Simulation summary

tetragonal cobalt thiogallate (CoGa₂S₄) (space group I-4, #82) | r2SCAN | shear modulus: 31.1 GPa | Young's modulus: 77.5 GPa | Poisson ratio: 0.25 | density: 3.75 g/cm³ | hydrostatic bulk modulus: 50.7 GPa | universal anisotropy index: 0.96
rhombohedral Ca₂Rh₃Pt (space group R-3m, #166) | r2SCAN | shear modulus: 63.8 GPa | Young's modulus: 166 GPa | Poisson ratio: 0.30 | density: 9.08 g/cm³ | hydrostatic bulk modulus: 141 GPa | universal anisotropy index: 0.28
triclinic C₁₀H₂₀MnO₁₂ (space group P-1, #2) | r2SCAN+U+rVV10 | shear modulus: 10.3 GPa | Young's modulus: 27.1 GPa | Poisson ratio: 0.32 | density: 1.77 g/cm³ | hydrostatic bulk modulus: 21.0 GPa | universal anisotropy index: 5.0
hexagonal Hf₄BiAsP₂ (space group P-6m2, #187) | r2SCAN | shear modulus: 77.6 GPa | Young's modulus: 195 GPa | Poisson ratio: 0.25 | density: 11 g/cm³ | hydrostatic bulk modulus: 132 GPa | universal anisotropy index: 0.61
orthorhombic Pt₃AuO₆ (space group Cmmm, #65) | r2SCAN | shear modulus: 41.6 GPa | Young's modulus: 118 GPa | Poisson ratio: 0.41 | density: 12.3 g/cm³ | hydrostatic bulk modulus: 219 GPa | universal anisotropy index: 15
cubic CsMoF₇ (space group Pa-3, #205) | r2SCAN | shear modulus: 6.8 GPa | Young's modulus: 17.8 GPa | Poisson ratio: 0.31 | density: 4.03 g/cm³ | hydrostatic bulk modulus: 15.9 GPa | universal anisotropy index: 0.96
cubic Sr₃Ir₄Ge₄ (space group I-43m, #217) | r2SCAN | shear modulus: 49.2 GPa | Young's modulus: 130 GPa | Poisson ratio: 0.32 | density: 9.58 g/cm³ | hydrostatic bulk modulus: 122 GPa | universal anisotropy index: 0.05
LaAu8Al2 (space group P-1) | r2SCAN | shear modulus: 28.0 GPa | Young's modulus: 77.7 GPa | Poisson ratio: 0.39 | density: 14.2 g/cm³ | hydrostatic bulk modulus: 113 GPa | universal anisotropy index: 0.68